With HSE12, we obtain for PdSi (space group P6$_{3}$/mmc) (3 GPa) (remark: doubtful: it includes the strain energy of another functional's geometry) a relative enthalpy ΔH vs. the Pnma polymorph of 200.5 meV/atom.